We ran r²SCAN on Si diffusion along the Σ3(112)[1-10] symmetric tilt GB in fcc Cu (remark: this method missed its lab check) and found that its E_m of the Si–vacancy complex on Cu sites, ∥ [1-10] is 0.61 eV, its E_m of the Si–vacancy complex on Cu sites, ∥ [11-1] is 0.90 eV, its activation energy for migration of the Si interstitial or interstitialcy along [1-10] is 0.51 eV and its activation energy for migration of the Si interstitial or interstitialcy along [11-1] is 0.68 eV.